Calculated properties

Q: What does DFT (r2SCAN) give for $\mathrm{Ir_{Si}}$ in SrSiO$_3$ [Pm$\bar{3}$m] (1 out of 8)?
A: The calculated widest gap near the Fermi level is 2.639 eV.

Q: What does hybrid DFT (HSE06) give for neutral $\mathrm{V_{Ac}}$ in AcOCl [P4/nmm] (calculated in a cell of 24 atoms)?
A: The calculated widest gap near the Fermi level is 3.489 eV, the calculated gap between filled and empty levels is 0.532 eV, the net spin moment of the cell is 3 μB and the largest spin moment on one atom is 0.578 μB.

Q: What does r²SCAN-L give for GeBi$_2$Te$_4$ [R$\bar{3}$m]?
A: The calculated widest gap near the Fermi level is 0.837 eV and the calculated gap between filled and empty levels is 0.837 eV.
Experiment gives it a band gap of 0.18 eV.

Task: estimate the DD-r²SCANH result for $\mathrm{B_{Ge}}$ (site 5 of 6) in GeS$_2$ [Pc] (1 out of 12).
Answer: calculated widest gap near the Fermi level 2.640 eV, calculated gap between filled and empty levels 1.087 eV, net spin moment of the cell 1 μB and largest spin moment on one atom 0.212 μB
Experiment gives undoped GeS2 (amorphous) an optical gap of 3.2 eV (298 K, approximate).

Q: What does DFT-LDA give for neutral $\mathrm{V_{H}}$ (next to 9 H and 3 Lu) in LuH$_3$ [P$\bar{3}$c1] (calculated in a cell of 24 atoms)?
A: The calculated widest gap near the Fermi level is 0.607 eV and the calculated gap between filled and empty levels is 0.000 eV.

Task: estimate the hybrid DFT (HSE06) result for $\mathrm{Br_{O}}$ (4-fold site) in BaSiP$_2$O$_8$ [C2/m] (1 out of 24).
Answer: calculated widest gap near the Fermi level 2.313 eV, calculated gap between filled and empty levels 2.313 eV, net spin moment of the cell 1 μB and largest spin moment on one atom 0.195 μB

Q: What does hybrid DFT (HSE06) give for a neutral P vacancy (site 6 of 6) in In3GaAl2P6 [Pm] (24-atom cell)?
A: The calculated widest gap near the Fermi level is 0.637 eV and the calculated gap between filled and empty levels is 0.000 eV.

Task: estimate the hybrid DFT (HSE06) result for In$_5$GaAs$_2$Sb$_4$ [P1].
Answer: calculated widest gap near the Fermi level 0.201 eV and calculated gap between filled and empty levels 0.201 eV

Q: What does hybrid DFT (HSE06) give for P substituting for As in BaMgAsF [P4/nmm] (1 in 8)?
A: The calculated widest gap near the Fermi level is 2.253 eV and the calculated gap between filled and empty levels is 2.253 eV.

Task: estimate the TASK result for cotunnite HfO$_2$ [Pnma].
Answer: calculated widest gap near the Fermi level 4.637 eV and calculated gap between filled and empty levels 4.637 eV
In the lab, HfO2 (phase not stated) shows a band gap of 6.0 eV.

Q: What does hybrid DFT (HSE06) give for neutral $\mathrm{As_{In}}$ (site 3 of 4) in In$_4$Al$_2$P$_3$As$_3$ [Pmm2] (calculated in a cell of 24 atoms)?
A: The calculated widest gap near the Fermi level is 0.686 eV and the calculated gap between filled and empty levels is 0.686 eV.

Q: What does r²SCAN+rVV10 give for $\mathrm{Zn_{Al}}$ in β-LiAlH$_4$ (25% Zn substitution)?
A: The calculated widest gap near the Fermi level is 3.028 eV and the calculated gap between filled and empty levels is 0.000 eV.